PET-MAD-S 1.6 (machine-learned potential) gives ordered GaAs0.5Sb0.5 (P3m1) a formation energy per atom of -0.30 eV atom⁻¹.